Relaxed structures from a DFT study of Rh at the Σ3 (111)[1-10] symmetric tilt grain boundary in bcc Mo

They can include metastable forms and reference structures, such as a clean host or a free molecule. Learned potentials proposed many of the starting structures, and made any amorphous part.

A slab (Mo119Rh), relaxed in r2SCAN with the first 20 atoms held:
120
Lattice="8.9117 0 0 4.4559 7.7178 0 0 0 39.11" pbc="T T F"
Mo 5.629 3.098 18.113
Mo 10.085 3.098 18.113
Mo 7.857 6.957 18.113
Mo 12.313 6.957 18.113
Mo 1.177 0.522 18.783
Mo 5.633 0.522 18.783
Mo 3.405 4.381 18.783
Mo 7.861 4.381 18.783
Mo 3.335 1.945 20.019
Mo 7.791 1.945 20.019
Mo 5.563 5.804 20.019
Mo 10.019 5.804 20.019
Mo 1.04 0.786 21.205
Mo 5.496 0.786 21.205
Mo 3.268 4.644 21.205
Mo 7.724 4.644 21.205
Mo 5.498 3.351 21.928
Mo 9.954 3.351 21.928
Mo 7.726 7.21 21.928
Mo 12.182 7.21 21.928
Mo 3.403 1.792 6.502
Mo 7.859 1.792 6.502
Mo 5.631 5.651 6.502
Mo 10.087 5.651 6.502
Mo 5.632 3.083 7.222
Mo 10.087 3.083 7.222
Mo 7.86 6.942 7.222
Mo 12.315 6.942 7.222
Mo 1.176 0.509 7.932
Mo 5.632 0.509 7.932
Mo 3.404 4.368 7.932
Mo 7.86 4.368 7.932
Mo 3.404 1.798 8.953
Mo 7.86 1.798 8.953
Mo 5.632 5.656 8.953
Mo 10.088 5.656 8.953
Mo 5.632 3.084 9.841
Mo 10.088 3.084 9.841
Mo 7.86 6.942 9.841
Mo 12.316 6.942 9.841
Mo 1.177 0.513 10.789
Mo 5.632 0.513 10.789
Mo 3.404 4.372 10.789
Mo 7.86 4.372 10.789
Mo 3.405 1.801 11.691
Mo 7.861 1.801 11.691
Mo 5.633 5.66 11.691
Mo 10.088 5.659 11.69
Mo 5.633 3.085 12.614
Mo 10.089 3.085 12.615
Mo 7.861 6.944 12.615
Mo 12.317 6.944 12.615
Mo 1.177 0.512 13.51
Mo 5.633 0.512 13.509
Mo 3.405 4.371 13.509
Mo 7.861 4.371 13.509
Mo 3.406 1.798 14.42
Mo 7.862 1.798 14.42
Mo 5.634 5.656 14.42
Mo 10.09 5.657 14.421
Mo 5.634 3.087 15.32
Mo 10.09 3.087 15.32
Mo 7.862 6.946 15.32
Mo 12.318 6.946 15.32
Mo 1.175 0.522 16.22
Mo 5.631 0.522 16.221
Mo 3.403 4.381 16.221
Mo 7.859 4.381 16.221
Mo 3.407 1.801 17.154
Mo 7.863 1.801 17.154
Mo 5.635 5.66 17.154
Mo 10.09 5.66 17.154
Mo 3.265 2.073 22.867
Mo 7.722 2.073 22.867
Mo 5.494 5.933 22.867
Mo 9.95 5.932 22.866
Mo 1.041 0.781 23.796
Mo 5.498 0.78 23.794
Mo 3.269 4.64 23.793
Mo 7.726 4.639 23.793
Mo 5.494 3.357 24.684
Mo 9.95 3.357 24.689
Mo 7.721 7.217 24.688
Mo 12.178 7.217 24.688
Mo 3.269 2.07 25.583
Mo 7.72 2.07 25.583
Mo 5.494 5.925 25.583
Mo 9.95 5.927 25.583
Mo 1.039 0.781 26.497
Mo 5.495 0.778 26.498
Mo 3.264 4.643 26.497
Mo 7.726 4.643 26.497
Mo 5.495 3.355 27.402
Mo 9.951 3.356 27.406
Mo 7.724 7.213 27.405
Mo 12.178 7.213 27.405
Mo 3.265 2.068 28.329
Mo 7.724 2.068 28.329
Mo 5.495 5.928 28.329
Mo 9.951 5.927 28.334
Mo 1.039 0.78 29.251
Mo 5.495 0.788 29.266
Mo 3.275 4.633 29.265
Mo 7.715 4.633 29.265
Mo 5.495 3.352 30.119
Mo 9.951 3.348 30.156
Mo 7.72 7.213 30.156
Mo 12.182 7.213 30.155
Mo 3.275 2.063 31.131
Mo 7.716 2.064 31.131
Mo 5.496 5.914 31.132
Mo 9.951 5.918 31.102
Mo 1.039 0.78 31.874
Mo 5.495 0.755 31.899
Mo 3.248 4.649 31.898
Mo 7.743 4.649 31.898
Rh 5.495 3.347 32.61
Mo 9.951 3.347 32.612
Mo 7.726 7.204 32.611
Mo 12.177 7.204 32.611

A slab (Mo119Rh), relaxed in r2SCAN with the first 20 atoms held:
120
Lattice="8.9117 0 0 4.4559 7.7178 0 0 0 39.11" pbc="T T F"
Mo 5.629 3.098 18.113
Mo 10.085 3.098 18.113
Mo 7.857 6.957 18.113
Mo 12.313 6.957 18.113
Mo 1.177 0.522 18.783
Mo 5.633 0.522 18.783
Mo 3.405 4.381 18.783
Mo 7.861 4.381 18.783
Mo 3.335 1.945 20.019
Mo 7.791 1.945 20.019
Mo 5.563 5.804 20.019
Mo 10.019 5.804 20.019
Mo 1.04 0.786 21.205
Mo 5.496 0.786 21.205
Mo 3.268 4.644 21.205
Mo 7.724 4.644 21.205
Mo 5.498 3.351 21.928
Mo 9.954 3.351 21.928
Mo 7.726 7.21 21.928
Mo 12.182 7.21 21.928
Mo 3.403 1.791 6.502
Mo 7.859 1.791 6.502
Mo 5.631 5.65 6.502
Mo 10.086 5.65 6.501
Mo 5.631 3.082 7.222
Mo 10.087 3.082 7.222
Mo 7.859 6.941 7.222
Mo 12.315 6.941 7.222
Mo 1.175 0.508 7.931
Mo 5.631 0.508 7.931
Mo 3.403 4.367 7.931
Mo 7.859 4.367 7.931
Mo 3.404 1.797 8.953
Mo 7.859 1.797 8.953
Mo 5.631 5.656 8.953
Mo 10.087 5.656 8.952
Mo 5.632 3.083 9.841
Mo 10.088 3.083 9.841
Mo 7.86 6.942 9.841
Mo 12.315 6.942 9.841
Mo 1.176 0.513 10.788
Mo 5.632 0.513 10.788
Mo 3.404 4.372 10.788
Mo 7.86 4.372 10.788
Mo 3.404 1.8 11.69
Mo 7.86 1.8 11.69
Mo 5.632 5.659 11.69
Mo 10.088 5.659 11.69
Mo 5.633 3.084 12.614
Mo 10.088 3.084 12.614
Mo 7.861 6.943 12.614
Mo 12.316 6.943 12.614
Mo 1.177 0.512 13.509
Mo 5.633 0.512 13.51
Mo 3.405 4.371 13.51
Mo 7.861 4.371 13.51
Mo 3.405 1.797 14.419
Mo 7.862 1.797 14.419
Mo 5.634 5.657 14.42
Mo 10.089 5.656 14.419
Mo 5.634 3.087 15.319
Mo 10.09 3.087 15.32
Mo 7.862 6.946 15.32
Mo 12.318 6.946 15.32
Mo 1.175 0.522 16.22
Mo 5.631 0.522 16.22
Mo 3.403 4.381 16.22
Mo 7.859 4.381 16.22
Mo 3.407 1.801 17.154
Mo 7.862 1.801 17.154
Mo 5.635 5.659 17.154
Mo 10.09 5.659 17.153
Mo 3.266 2.073 22.863
Mo 7.722 2.074 22.863
Mo 5.494 5.933 22.863
Mo 9.95 5.932 22.864
Mo 1.041 0.782 23.796
Mo 5.497 0.784 23.8
Mo 3.271 4.64 23.8
Mo 7.723 4.64 23.8
Mo 5.493 3.36 24.686
Mo 9.949 3.36 24.688
Mo 7.722 7.218 24.688
Mo 12.176 7.218 24.688
Mo 3.267 2.073 25.589
Mo 7.719 2.073 25.589
Mo 5.493 5.928 25.589
Mo 9.949 5.93 25.581
Mo 1.038 0.784 26.486
Mo 5.494 0.785 26.5
Mo 3.267 4.642 26.5
Mo 7.721 4.642 26.5
Mo 5.494 3.358 27.415
Mo 9.95 3.376 27.407
Mo 7.738 7.207 27.407
Mo 12.162 7.208 27.407
Mo 3.253 2.065 28.338
Mo 7.734 2.065 28.339
Mo 5.494 5.945 28.339
Mo 9.95 5.931 28.34
Mo 1.038 0.784 29.15
Mo 5.494 0.786 29.275
Mo 3.268 4.641 29.275
Mo 7.72 4.641 29.275
Mo 5.494 3.356 30.131
Mo 9.95 3.33 30.153
Mo 7.699 7.228 30.152
Mo 12.2 7.227 30.153
Mo 3.3 2.085 31.216
Mo 7.688 2.085 31.216
Mo 5.494 5.888 31.218
Mo 9.95 5.926 31.175
Rh 1.038 0.78 31.681
Mo 5.494 0.763 31.905
Mo 3.249 4.65 31.904
Mo 7.738 4.65 31.904
Mo 5.493 3.351 32.594
Mo 9.95 3.38 32.594
Mo 7.747 7.195 32.596
Mo 12.152 7.195 32.596
